First-principles data

initially bare Nb(110), after adsorbing 6.5 F per nm², 0.92 nm² cell by r2SCAN+rVV10 (remark: from a provisional projection) => mean ICOHP of the intact back bonds to Nb before the modification (surface Nb bonded to 1 F of the added atoms) -2.13 eV, mean ICOHP of the intact back bonds to Nb after the modification (surface Nb bonded to 1 F of the added atoms) -2.03 eV